Computed values

| Formula | Symmetry | System | Functional | Calculated band gap [eV] |
|---|---|---|---|---|
| (11-20)-oriented Au2In2SnBi surface | R3m | 6.9 Å film | HSE | 0.00 |
| (1 0 0)-oriented Sr2Au2Al surface | Fdd2 | 5.4 Å film | r²SCAN | 0.00 |